First-principles data

rhombohedral As1 Li2 O6 Ta1 (R-3) / revTPSS / orientationally averaged effective hole mass (harmonic average) 2.093 m_0
orthorhombic SiSe2 (silicon(IV) selenide) (Ibam), uniaxially strained by -2.4% along [001] / r2SCAN+D3(BJ) / orientationally averaged effective hole mass (harmonic average) 1.322 m_0 / elastic strain energy 4.825 meV atom⁻¹ / uniaxial tensile stress (negative in compression) -2.198 GPa
SiO2 (P6222), +2% biaxial strain in the (0001) plane / GLLB-SC (remark: doubtful) / orientationally averaged effective hole mass (harmonic average) 3.075 m_0
Pb3SnO4 (Pm), +2% biaxial strain in the (001) plane, other dimensions held / rev-vdW-DF2 (remark: doubtful) / orientationally averaged effective hole mass (harmonic average) 1.066 m_0
monoclinic ordered WS1.2Se0.8 (Cm), -1.6% biaxial strain parallel to (001) / DFT-LDA / orientationally averaged effective hole mass (harmonic average) 0.751 m_0
monoclinic Mn1 S3 Sb1 (C2/m) / rev-vdW-DF2 / orientationally averaged effective hole mass (harmonic average) 0.604 m_0 / highest spin magnetic moment among all atomic sites 2.510 Bohr magnetons
orthorhombic Cl3 Cs1 Cu2 (Cmcm), +4.5% biaxial strain parallel to (001) / DFT (PBE) / orientationally averaged effective hole mass (harmonic average) 3.620 m_0
Li2GaAlO4 (C2/m), +2% biaxial strain in the (001) plane / GLLB-SC (remark: doubtful) / orientationally averaged effective hole mass (harmonic average) 1.728 m_0
orthorhombic ordered W0.25Mo0.75S2 (Pmm2), -1% biaxial strain parallel to (010) / GFN1-xTB (tight binding) (remark: doubtful: it relaxed to a cell whose proportions differ from the given one's by over 8%) / orientationally averaged effective hole mass (harmonic average) 1.015 m_0 / elastic strain energy 2.232 meV atom⁻¹ / ⟨σ_∥⟩ (tension positive) -2.075 GPa
tetragonal ordered SrZr0.5Ti0.5O3 (P4/mbm) / DFT (PBEsol) (remark: doubtful) / orientationally averaged effective hole mass (harmonic average) 1.010 m_0
monoclinic ordered In0.4Ga0.2Al0.4P (Cm) / DFT-LDA / orientationally averaged effective hole mass (harmonic average) 0.226 m_0
trigonal Ge2 O5 Sc2 (P-3m1) / rev-vdW-DF2 (remark: doubtful) / orientationally averaged effective hole mass (harmonic average) 1.839 m_0
tetragonal ordered Hf0.5Ti0.5O2 (I-4m2), (001)-plane biaxial strain: +2.4%, cell clamped out of plane / DFT (r2SCAN) / orientationally averaged effective hole mass (harmonic average) 2.485 m_0
orthorhombic Ta2O5 (tantalum(V) oxide) (Pmmn), uniaxially strained by +0.75% along [001] / revPBE / orientationally averaged effective hole mass (harmonic average) 2.250 m_0
K3Sb2Cl9 (P321), -3% biaxial strain in the (0001) plane / optB88-vdW / orientationally averaged effective hole mass (harmonic average) 0.967 m_0
In3AlN4 (Pm) / DFT (PBEsol) / orientationally averaged effective hole mass (harmonic average) 0.170 m_0 / Hill-averaged shear modulus G_H 64.63 GPa / polycrystalline Young's modulus (Hill) 169.4 GPa / Hill-averaged Poisson ratio 0.310 / H_V (empirical estimate) 9.760 GPa
monoclinic Ge1 O3 Sn1 (C2/m), +0.75% biaxial strain parallel to (001) / r2SCAN+D3(BJ) / orientationally averaged effective hole mass (harmonic average) 0.443 m_0
monoclinic Al2 Ba3 Hf1 O8 (Cm) / rSCAN / orientationally averaged effective hole mass (harmonic average) 1.875 m_0
Re2O4Cl5 (P1), -0.75% biaxial strain in the (001) plane / rev-vdW-DF2 (remark: doubtful) / orientationally averaged effective hole mass (harmonic average) 6.259 m_0
tetragonal Ba2 O6 Pb1 W1 (I4/m) / DFT (PBE) / orientationally averaged effective hole mass (harmonic average) 0.417 m_0
trigonal Mg5 O6 Zn1 (P31m), (10-10)-plane biaxial strain: +3%, cell clamped out of plane / DFT (PBEsol) (remark: doubtful) / orientationally averaged effective hole mass (harmonic average) 1.160 m_0
pyrochlore Y2Ge2O7 (Fd-3m), +2.4% uniaxial strain along [111], other dimensions held / DFT (r2SCAN) / orientationally averaged effective hole mass (harmonic average) 1.633 m_0 / elastic strain energy 6.563 meV atom⁻¹ / uniaxial tensile stress (negative in compression) 8.166 GPa
orthorhombic ordered Sn0.5Ge0.1Si0.4 (Imm2) / PW91 / orientationally averaged effective hole mass (harmonic average) 0.079 m_0
HgCd3S4 (Cm) / DFT (PBE) / orientationally averaged effective hole mass (harmonic average) 0.242 m_0
tetragonal O2 Pb1 Sn1 (P4mm) / GLLB-SC / orientationally averaged effective hole mass (harmonic average) 2.172 m_0
trigonal Cl1 Pb2 Sb1 (P3m1) / DFT (PBEsol) / orientationally averaged effective hole mass (harmonic average) 0.953 m_0 / elastic tensor component C11 41.20 GPa / elastic tensor component C12 20.11 GPa / elastic tensor component C13 21.09 GPa / elastic tensor component C33 32.52 GPa
tetragonal ordered HfGe0.5Si0.5O4 (I-4) / DFT (PBE) (remark: doubtful) / orientationally averaged effective hole mass (harmonic average) 1.504 m_0
SiC (P3m1), +1% uniaxial strain along [0001] / RPBE / orientationally averaged effective hole mass (harmonic average) 0.620 m_0 [experimental value: SiC (6H, P63mc): hole mass = 1 m_e (p-type, Hall measurements)]
MgZnO2 (P-3m1) / WC / orientationally averaged effective hole mass (harmonic average) 1.233 m_0
tetragonal Al2 O6 Pb1 Sn1 (I-42m) / DFT (PBEsol) (remark: doubtful) / orientationally averaged effective hole mass (harmonic average) 0.757 m_0
Mg8S7Se (P3m1), +1% uniaxial strain along [0001], other dimensions held / DFT (PBEsol) / orientationally averaged effective hole mass (harmonic average) 0.695 m_0 / elastic strain energy 0.631 meV atom⁻¹ / uniaxial tensile stress (negative in compression) 0.897 GPa
monoclinic S5 Sn1 W1 (C2) / DFT (PBE) (remark: doubtful: the gap is so narrow that the bands may be inverted) / orientationally averaged effective hole mass (harmonic average) 0.248 m_0